| Crystal | Space group | Case | Theory | Remark | Result |
|---|---|---|---|---|---|
| amorphous SiO$_{2}$ with 4.1×10¹⁴ OH/cm² | - | reaction O-H* + O-GeCl3* → (O)2GeCl2* + HCl (later ligand exchange; following O-H* + GeCl4 → O-GeCl3* + HCl; the grafted Ge is bonded to one O of the surface), 1.45 nm² surface cell | rev-vdW-DF2//r2SCAN+rVV10 | not checked against measurements; one patch of a glass that a learned potential made | reaction energy to the separated products 0.71 eV; overall reaction energy to separated products, best site found 0.58 eV; energy change of reaction up to the adsorbed products 0.45 eV; desorption energy of the volatile product 0.26 eV |
| monoclinic hafnium(IV) oxide | No. 14 | complex of a Ta substitutional on Hf and a Sc substitutional on Hf, defect charge of 0 | DFT (r2SCAN) | - | Q_Hf (Bader, single atom at r = 4.4 Å from the defect centre) 2.65 e |
| tBuOH adsorbed on bare monoclinic ZrO2(-111) | - | molecularly adsorbed at 0.75 per nm² | rev-vdW-DF2//r2SCAN+rVV10 | at best metastable, as a reacted form is lower in r2SCAN+rVV10 | binding energy to the surface (negative if bound) -1.40 eV |
| amorphous In-Zn oxide (In:Zn = 2:1) | - | O atom (bonded to 3 In at 2.08 to 2.14 Å), defect-free, quenched sample 7 | HSE06 on r2SCAN geometries | such values missed their lab check; a learned potential made the glass | ¹⁷O NMR quadrupolar coupling parameter C_Q 5.07 MHz |
| gaseous TiF(NMe2) | - | name: (dimethylamido)fluorotitanium | binary-encounter-Bethe (BEB) theory on G0W0 levels//ωB97X-D3(BJ) | not checked against measurements | total electron-impact ionization cross section at the peak 14.0 Å²; electron kinetic energy at the ionisation cross-section peak (E$_{peak}$) 80 eV |
| amorphous oxide of Ga and Zn in the atomic ratio 5:1 | - | Ga atom (bonded to 5 O; 3.09 Å from the defect) at an O vacancy (charge 0; the missing O was bonded to 3 Ga; nearest metals Ga at 1.2 Å, Ga at 1.7 Å, Ga at 2.6 Å, Ga at 3.1 Å and Ga at 3.1 Å) | DFT (r2SCAN) | not checked against measurements; a learned potential made the glass; includes a lasting rearrangement of the glass; with the core hole its sign may differ | Ga 1s binding energy shift without final-state effects, relative to the Ga average in the defect-free film 0.09 eV; initial-state Ga 1s core-level shift (CLS) from the same atom's binding energy in the pristine structure 0.09 eV |
| face-centered cubic cobalt metal | - | Ge on a lattice site | RPBE | this method missed its lab check | change in defect formation energy at -1.5% volumetric strain under hydrostatic deformation 39 meV; change in defect formation energy at +1.5% volumetric strain under hydrostatic deformation -37 meV; change in defect formation energy at -2% biaxial strain in the (111) plane 73 meV; change in defect formation energy at +2% biaxial strain in the (111) plane -72 meV; formation energy change ΔE$_{form}$ (uniaxial stress ∥ [100], -1% strain) 6 meV; formation energy change ΔE$_{form}$ (uniaxial stress ∥ [100], +1% strain) -7 meV |
| CH$_{3}$O/Mo(110) with 2.3 EtCp nm⁻² preadsorbed | - | surface cell area 1.75 nm² | RPBE//rev-vdW-DF2 | the same calculation in rev-vdW-DF2 missed its lab check on clean surfaces; the clean surface's cell may differ in width | change in adsorption energy relative to the clean surface (positive = weaker binding) 0.78 eV |